{"compound": "Hf3ZrC", "space_group": "Pm-3m", "method": "LDA", "bulk modulus [GPa]": 155}
{"compound": "NbOsSb", "space_group": "F4̄3m", "method": "PBEsol", "bulk modulus [GPa]": 198}
{"compound": "Fr₄Br₃I", "space_group": "Cmmm", "method": "PBEsol", "bulk modulus [GPa]": 12}
{"compound": "Cd6STe5", "space_group": "C222", "method": "PET-OMAD-S (machine-learned potential)", "bulk modulus [GPa]": 42}
{"compound": "Cu₃Ni₄Ge₂", "space_group": "P3̄m1", "method": "MACE-MPA-0 (machine-learned potential)", "bulk modulus [GPa]": 162}
{"compound": "Rb₃I₂Cl", "space_group": "Cmcm", "method": "PBEsol", "bulk modulus [GPa]": 11}
{"compound": "Hf₂VAu", "space_group": "P4/mmm", "method": "HSE12s", "bulk modulus [GPa]": 141}
{"compound": "TiRh₂Zn", "space_group": "P4/mmm", "method": "PBEsol", "bulk modulus [GPa]": 209}
{"compound": "YAg2Si2", "space_group": "I4/mmm", "method": "PBEsol", "bulk modulus [GPa]": 114}
{"compound": "YHfZr2N", "space_group": "P4/mmm", "method": "PET-MAD-S 1.6 (machine-learned potential)", "bulk modulus [GPa]": 107}
{"compound": "Se", "space_group": "C2", "observed": "Se (P3121): bulk modulus 7.9 GPa (298 K, isothermal, crystalline)", "method": "PBEsol", "bulk modulus [GPa]": 29}
{"compound": "V₃W₅", "space_group": "Im3̄m", "method": "PET-OMAD-S (machine-learned potential)", "bulk modulus [GPa]": 252}